First-principles data

| formula | space group | system | theory | remark | result |
|---|---|---|---|---|---|
| rock-salt silver fluoride | - | - | PBE+D3(BJ) | doubtful | electronic density of states near the Fermi level (within about 0.2 eV) 0.179 states/eV per atom |
| orthorhombic zinc silicon nitride | Pna21 | - | HSE06@PBE | - | calculated band gap 4.65 eV |
| AgYS2 | R-3m | - | HSE06 | - | calculated direct band gap 3.333 eV |
| TiTaN2 | P3m1 | +0.8% (0001) biaxial strain | r²SCAN | - | strain component in the direction normal to (0001) -0.792 % |